First-principles data

crystal & symmetry & theory & result \\
\hline
rubidium uranate & I4/mmm & r2SCAN+rVV10 & magnetic moment 0.00 μB/atom \\
DyMoO4Br & P-1 & r2SCAN+rVV10 & volume 17.1 Å³ per atom \\